With r2SCAN+rVV10, we obtain for Fm-3m Al(111) on P-3m1 MgI2(0001) a d_min (film–substrate) of 3.73 Å and an interface dipole of 0.272 eV.

Calculations on the RuTe2(100)/TiO2(100) [P42/mnm] heterojunction, coincidence cell 2 with r2SCAN+rVV10 with HSE06 band edges yield a valence band offset Ev(film) − Ev(substrate) of 2.14 eV and a conduction band offset Ec(film) − Ec(substrate) of -0.533 eV.

Calculations on the LiBr(110)/CuGaS2(101) heterojunction, coincidence cell 2 with r2SCAN+rVV10 with HSE06 band edges yield a valence band offset Ev(film) − Ev(substrate) of -2.32 eV and a conduction band offset Ec(film) − Ec(substrate) of 1.63 eV.

Calculations on ScAlSi (space group Cmcm, No. 63) with DFT-r2SCAN yield a r2SCAN work of adhesion to Cu(001) of 2.24 J m-2.

Calculations on the CdZnTe2(100) [zincblende (110)]/GaAs(110) interface with r2SCAN+rVV10 yield an interface separation energy of 0.467 J m-2, a d_min (film–substrate) of 2.41 Å and an interface dipole of -0.0103 eV.

With r2SCAN+rVV10 with HSE06 band edges, we obtain for the Ga2Te5(100)/BaTe3(100) heterojunction a valence band offset Ev(film) − Ev(substrate) of 0.0981 eV and a conduction band offset Ec(film) − Ec(substrate) of 0.211 eV.

With r2SCAN+rVV10, we obtain for the Fe(110)–single-layer MoSe2 interface a work of separation without relaxation of 1.40 J m-2, an equilibrium interlayer distance deq of 2.30 Å, a contact work function of 4.91 eV and a vacuum level change (sheet-covered minus bare surface) of -0.365 eV.

Calculations on ZnSe0.6875Te0.3125/MgS on ZnSe(001) with HSE06 + spin-orbit coupling yield a conduction band offset Ec(second layer) − Ec(first layer) of 0.465 eV, a valence band offset Ev(first layer) − Ev(second layer) of 2.24 eV, a computed bandgap of the first layer of 1.83 eV and a computed bandgap of the second layer of 4.54 eV.